Q: What does PBEsol give for Cu1 Li1 Pd2 [P4/mmm]?
A: The V/N is 12.8 Å³ per atom.

Q: What does r2SCAN+rVV10 give for ordered Hf0.5Ti0.5Se0.5S2.5 [Pm]?
A: The density is 4.82 g/cm^3, the E_hull (compound itself excluded from the hull) is 35 meV per atom and the cohesive energy per atom is 4.94 eV per atom.

Q: What does r2SCAN+U give for Ni1 O1 [Fm-3m]?
A: The formation energy is -1.23 eV per atom.
In the lab, Ni1 O1 (Fm-3m) shows a formation enthalpy of -240 kJ/mol (rock salt).

Q: What does HSE06 give for B4 Li3 N5 [Cm]?
A: The computed band gap is 1.18 eV.